First-principles data

formula; symmetry; system; functional; remark; result
monoclinic gallium oxide; -; Cd incorporated on the Ga sublattice (CdGa), 4i Wyckoff site, 6 O neighbours, mean distance 2.00 Å; DD-RSH-CAM; "may be too shallow; this method missed its lab check on levels"; emission width at 300 K (electron capture at charge 0) 0.72 eV
GeSi3; P-4m2; Pd incorporated on the Si sublattice (PdSi), chemically ordered alloy, 1c position with a first shell of 4 Si at a mean radius of 2.36 Å; HSE06; this method missed its lab check on levels; emission width at 300 K (hole capture at charge -1) 0.21 eV
bixbyite yttrium oxide; -; Cl incorporated on the O sublattice (ClO); DD-RSH-CAM; "a lower state may be missing; this method missed its lab check on levels"; emission width at 300 K (hole capture at charge 0) 0.67 eV
h-boron nitride; P6_3/mmc; Mn incorporated on the B sublattice (MnB); HSE06; this method missed its lab check on levels; emission width at 300 K (hole capture at charge -1) 0.57 eV
rutile SnO2; P42/mnm; La on Sn's site; DD-RSH-CAM; "a lower state may be missing; this method missed its lab check on levels"; emission width at 300 K (electron capture at charge 0) 0.72 eV
beta-silicon nitride; -; Au interstitial defect (Au_i); DD-RSH-CAM; "a lower state may be missing; a charge may not be stable; this method missed its lab check on levels"; emission width at 300 K (hole capture at charge 0) 0.63 eV
InP (indium phosphide); -; Pt incorporated on the In sublattice (PtIn); HSE06; -; emission width at 300 K (hole capture at charge -1) 0.23 eV
2H-molybdenum disulfide; -; C incorporated on the S sublattice (CS); HSE06; -; emission width at 300 K (electron capture at charge 0) 0.20 eV
HfZrO4 (HZO); P2_1; Ti incorporated on the Zr sublattice (TiZr), ordered alloy; HSE06; this method missed its lab check on levels; emission width at 300 K (hole capture at charge -1) 0.70 eV
ZnTe (zinc telluride); -; Ti interstitial defect (Ti_i); DD-RSH-CAM; "a lower state may be missing; this method missed its lab check on levels"; emission width at 300 K (electron capture at charge +2) 0.22 eV
B-Nb2O5; C2/c; F on O's site, on the 8f site with 2 Nb neighbours at a mean 1.94 Å; HSE06; this method missed its lab check on levels; emission width at 300 K (hole capture at charge 0) 0.67 eV
cubic Dy2O3; -; Si dopant on a Dy site, on the 24d site with 6 O neighbours at a mean 2.28 Å; DD-RSH-CAM; this method missed its lab check on levels; emission width at 300 K (hole capture at charge 0) 0.61 eV